## Co4Pd (space group I4/mmm), +1.5% biaxial strain in the (100) plane, other dimensions held
DFT (PBEsol) results
density of states within about 0.2 eV of the Fermi energy: 1.116 states/eV per atom
near-E_F spin polarization: -71.53 %
maximum local spin moment: 1.842 Bohr magnetons
total energy per atom referenced to zero strain: 8.288 meV/atom
average in-plane normal stress (+ tensile, − compressive): 7.319 GPa

## trigonal CoAu2In2 (space group P3m1)
HSE06 hybrid DFT results
density of states within about 0.2 eV of the Fermi energy: 0.253 states/eV per atom
near-E_F spin polarization: -11.15 %
maximum local spin moment: 2.038 Bohr magnetons

## ZrAl2 (space group P6222)
HSE06 hybrid DFT results
density of states within about 0.2 eV of the Fermi energy: 0.700 states/eV per atom

## monoclinic TiSn2S2Te2Se2 (space group C2/m), -3% biaxial strain in the (100) plane, other dimensions held
r²SCAN+D3(BJ) results
density of states within about 0.2 eV of the Fermi energy: 0.255 states/eV per atom
total energy per atom referenced to zero strain: 15.60 meV/atom
average in-plane normal stress (+ tensile, − compressive): -3.233 GPa

## monoclinic ordered Zn4Al0.5Ga0.5 (space group C2/m), -1% biaxial strain in the (001) plane
HISS results
density of states within about 0.2 eV of the Fermi energy: 0.233 states/eV per atom
average in-plane normal stress (+ tensile, − compressive): -1.569 GPa

## tetragonal Ti4CoAu (space group P4/mmm)
DFT (PBEsol) results
density of states within about 0.2 eV of the Fermi energy: 0.644 states/eV per atom
near-E_F spin polarization: -2.59 %
maximum local spin moment: 0.472 Bohr magnetons

## tetragonal ordered CoGa0.8Al0.2 (space group P4/mmm), +1.5% uniaxial strain along [110], other dimensions held
DFT-LDA results
remark: doubtful: the average over energy may be far from the value at the Fermi level itself, and can even change the other way
density of states within about 0.2 eV of the Fermi energy: 0.647 states/eV per atom

## cubic Li2PtIn (space group F-43m)
vdW-DF-cx results
density of states within about 0.2 eV of the Fermi energy: 0.358 states/eV per atom
mean carrier speed at the Fermi energy: 8.728 10⁵ m/s
shear modulus (VRH average): 25.11 GPa
VRH Young's modulus: 68.09 GPa
second-order elastic constant C11: 90.30 GPa
second-order elastic constant C12: 72.83 GPa

## Zr3Ru (space group Pm-3n)
r2SCAN meta-GGA results
density of states within about 0.2 eV of the Fermi energy: 1.341 states/eV per atom

## orthorhombic Ta5Ru (space group Cmmm), +4.5% shear strain between [010] and [100]
HISS+SOC results
density of states within about 0.2 eV of the Fermi energy: 0.587 states/eV per atom
total energy per atom referenced to zero strain: 7.524 meV/atom
tangential stress: 3.305 GPa

## hexagonal SrAgAl (space group P-62m)
r2SCAN meta-GGA results
density of states within about 0.2 eV of the Fermi energy: 0.515 states/eV per atom
shear modulus (VRH average): 22.35 GPa
VRH Young's modulus: 57.43 GPa
second-order elastic constant C11: 60.88 GPa
second-order elastic constant C12: 30.75 GPa
second-order elastic constant C13: 32.96 GPa

## rhombohedral Pt3Cu4 (space group R3m)
DFT (PBEsol) results
density of states within about 0.2 eV of the Fermi energy: 0.494 states/eV per atom